Within DFT-r2SCAN, Zn2SnTe2Se2 (space group P2) (at 2 GPa) is found to have a volume per atom of 28 Å3/atom.
InGa₄As₂Sb₃ (space group R3m, rhombohedral) (+1.5% uniaxial strain along [0001]) was studied in DFT-r2SCAN, where its volume per atom equals 28 Å3/atom.
Mg4GeSe5 (space group I4/m) (+1.5% biaxial strain in the (001) plane) was studied in DFT-r2SCAN, where its volume per atom equals 21 Å3/atom.
HfNb (space group P2₁/m, monoclinic) was studied in SCAN+rVV10, where its volume per atom equals 19 Å3/atom.
FrAgF₅ (space group C2/m, monoclinic) (+2% biaxial strain in the (010) plane) was studied in DFT-PBEsol, where its volume per atom equals 19 Å3/atom.
lithium aluminum ditelluride (space group I4/mcm, tetragonal) was studied in SG4, where its volume per atom equals 25 Å3/atom.
Ta5Zn (space group P-62m) was studied in r²SCAN+SOC, where its volume per atom equals 18 Å3/atom.
Within PET-OMat-S (machine-learned potential), BaNi₃ (space group R-3m, rhombohedral) (+1% uniaxial strain along [0001]) is found to have a volume per atom of 20 Å3/atom.
Within DFT (LDA), B₂PBi (space group R3m, rhombohedral) is found to have a volume per atom of 15 Å3/atom.
Within DFT-r2SCAN, Ba₄MgTe₅ (space group I4/mmm, tetragonal) is found to have a volume per atom of 41 Å3/atom.
Within DFT-PBEsol, HfV3P2 (space group I4mm) is found to have a volume per atom of 14 Å3/atom.
Within DFT-r2SCAN, Al₃BN₂P₂ (space group P-4m2, tetragonal) is found to have a volume per atom of 13 Å3/atom.
Within DFT-HSE06, BeHgGeTe₄ (space group I-4, tetragonal) is found to have a volume per atom of 30 Å3/atom.
Within DFT-HSE06, Zr₃SiSe (space group Cmcm, orthorhombic) is found to have a volume per atom of 21 Å3/atom.
Within DFT-PBEsol, MnPd₂Ga (space group Fm-3m, cubic) is found to have a volume per atom of 14 Å3/atom.
Within DFT (LDA), W₂CrSe₄Te₂ (space group P3m1, trigonal) (remark: not the ground state; doubtful) is found to have a volume per atom of 21 Å3/atom.